Calculated properties

[r2SCAN+rVV10] bare Ir(111), C atom (in C2H5N; bonded to 2 H and N, and to Ir of the surface) of the adsorbed product of the step NMe2* → MeN=CH2* + H* (earlier: NMe2 is adsorbed alone), coverage 0.98 per nm² (remark: the product may have lower forms): shortest C–H bond = 1.09 Å, length of the longest carbon–hydrogen bond = 1.10 Å, C-N bond distance = 1.46 Å, interatomic distance of the C-Ir bond (adsorbate to substrate) = 2.08 Å, height z (z = 0 at the top heavy atom of the adsorbate-free surface) = 2.0 Å
[harmonic transition-state theory on rev-vdW-DF2] elementary step Ta(CH3)3Cl2* → Ta(CH2)(CH3)2Cl2* + H* on the Al-terminated (110) surface of Al3Ta at a preadsorbed Al coverage of 17.2 nm⁻², lateral cell area: 1.4 nm² (remark: this method missed its lab check on clean surfaces' barriers; the barrier may be too high, as the path starts above the reactants' lowest state; a lower path, on which other bonds change too, may exist; may be too fast, as any rise to the separated fragments isn't counted): log10 of the forward rate coefficient in s⁻¹ at 200 °C = -1.0, log10 of the forward rate coefficient in s⁻¹ at 300 °C = 1.2, log10 of the forward rate coefficient in s⁻¹ at 400 °C = 2.8, log10 γ at 300 °C, γ = reaction probability per gas-surface collision = -12.0
[optB88-vdW//rev-vdW-DF2] the reaction CH3OH* → CH3* + OH* on Rh(111) precovered with 1.9 (EtCp) per nm², 1.57 nm² cell (remark: the same calculation in rev-vdW-DF2 missed its lab check on clean surfaces' barriers): activation barrier relative to the adsorbed reactant = 2.09 eV, E_TS − E(separately adsorbed products) = 2.22 eV, transition-state energy referenced to the vapour-phase reactant = 1.40 eV
[r2SCAN+rVV10] bulk ZnF2 [P42/mnm], etch reaction ZnF2(s) + 2 PEt3(g) → ZnF2(PEt3)2(g): overall energy of reaction per atom etched = 0.45 eV
[PBEsol on HSE06 geometries] monoclinic hafnium(IV) oxide, Ca substitutional on Hf neighboring a H interstitial defect, charge 0, spin 1/2, about C1 symmetry, nucleus: O with 1 H at 1.78 Å, 2 Hf at 2.02 to 2.07 Å and 1 Ca at 2.24 Å, 2.76 Å from the atom with the most spin (remark: this charge is never the stable one): isotropic ¹⁷O hyperfine constant A_iso = -2.71 MHz, anisotropic part b of the ¹⁷O hyperfine interaction (A∥ = a_iso + 2b) = -4.11 MHz, electric quadrupole interaction constant eQV_zz/h of O-17 = 1.67 MHz, Voronoi spin population of the atom = 0.025 electrons
[HSE06 ΔSCF on r2SCAN geometries] a-InGaZnO (In:Ga:Zn = 2:1:3), In atom (with a share of the trapped electrons; neighbours O at 2.09, 2.13, 2.30 and 2.39 Å; nearest metal Zn at 2.49 Å; 4.04 Å from the defect) at interstitial H (charge -1; as a hydroxyl; nearest metals In at 2.3 Å, In at 2.5 Å, Zn at 2.5 Å, Zn at 2.6 Å and Zn at 2.7 Å) (remark: not checked against measurements; a learned potential made the glass; metals trap two of the electrons, and in HSE06 such forms are almost never as stable as charge +1; without the cell's charged background, about 0.2 eV higher per unit of positive charge): In 3d core-level binding energy shift relative to the In average in the defect-free film = -0.71 eV
[r2SCAN ΔSCF on r2SCAN+rVV10 geometries] NH/TiN(111) (1 ML, bulk-continuation N sites), surface N atom (bonded to 3 Ti, and to Ti of the adsorbate; level with the adsorbate-free surface's top heavy atom) beside the adsorbed product of the step N-H* + TiI4 → N-TiI3* + HI, θ = 1.08 nm⁻² (remark: its lab check passed, but had no case like this; an idealized termination; the product may have lower forms): N 1s core-level binding energy (CLBE, Fermi-level reference, aligned to one measured peak) = 396.14 eV, binding energy offset of the nitrogen 1s photoemission peak from the substrate's own peak = -1.07 eV, N 1s core-level shift excluding final-state screening, relative to the same line of the substrate = -1.00 eV, core-hole screening contribution to the N 1s BE shift relative to the substrate signal = -0.07 eV
[r²SCAN] a-InGaZnO (In:Ga:Zn = 5:1:6), O atom (bonded to 2 In, 1 Ga and 1 Zn; 3.47 Å from the defect) at an O vacancy (charge 0; the missing O was bonded to 2 In and 1 Ga; nearest metals In at 1.6 Å, Ga at 1.7 Å, In at 2.4 Å, Zn at 3.3 Å and In at 3.6 Å) (remark: not checked against measurements; a learned potential made the glass; it may ionize in a larger cell; with the core hole its sign may differ): O 1s BE shift (initial state only) vs. mean O BE of the defect-free film = -0.17 eV, initial-state O 1s core-level binding energy shift relative to the same atom in the defect-free structure = -0.27 eV
[HSE06 ΔSCF on r2SCAN+rVV10 geometries] AlN(0001) with 0.75 F per top-layer Al atom, surface F atom (bonded to Al; 0.1 Å below the adsorbate-free surface's top heavy atom; one of 2 alike) beside reacted SiH2Cl2 (split into ClH2Si (on Al and F) and Cl (on Al)), θ = 1.00 nm⁻² (remark: its lab check passed, but had no case like this; the slab has an unscreened polarization field; the slab's own field lowers the top's lines by roughly 0.55 eV against the substrate's; other products may be lower): F 1s binding energy (referenced to the vacuum level of the adsorbate-free surface, calibrated to one measured line) = 690.56 eV
[r²SCAN] Ru2Al3 [I4/mmm], isolated 1.86 nm thick (101) slab, 31 atomic planes, both surfaces truncated at the Al plane 0.58 Å above the next Al plane, current in the [010] direction at 300 K (remark: not checked against measurements): ballistic conductance per width G/W at -0.2 eV relative to the Fermi level = 13.7 G₀/nm, ballistic conductance per width G/W at -0.1 eV relative to the Fermi level = 13.9 G₀/nm, ballistic conductance per width G/W at +0.1 eV relative to the Fermi level = 11.3 G₀/nm, ballistic conductance per width G/W at +0.2 eV relative to the Fermi level = 9.85 G₀/nm
[LAK on r2SCAN geometries] amorphous oxide of In and Ga in the atomic ratio 1:2, H atom (neighbours Ga at 1.54 Å (which has 3 O); nearest O at 2.56 and 2.58 Å) at interstitial H (charge -1; as H on metal; nearest metals Ga at 1.5 Å, Ga at 2.5 Å, Ga at 3.0 Å, Ga at 3.1 Å and Ga at 3.3 Å) (remark: such values missed their lab check, which had only other elements; a learned potential made the glass; usually not the lowest form at this charge): ²H quadrupole coupling constant C_Q = 0.086 MHz, asymmetry parameter of the nuclear quadrupole interaction = 0.03
[HSE06-D3(BJ)//r2SCAN+rVV10] hydroxylated (101) face of α-cristobalite (SiO2) bearing 4.9 Q³ silanols per nm², etch step (*O)SiF3 + ClF3(g) → *OClF2 + SiF4(g) (ClF3 breaking the last Si-O back bond; once the site has reacted with 2 HF), 1.63 nm² slab model (remark: the saddle covers only a later part of the step): computed E_g of the thin slab at the TS, surface states included = 4.40 eV